* Mg2CrN3 (space group C2/c): SOGGA electronic DOS in a window of about ±0.4 eV centered on the Fermi energy 0.305 states/eV per atom, spin polarization near the Fermi level 91.87 %, largest single-site spin moment (m_max) 1.081 μB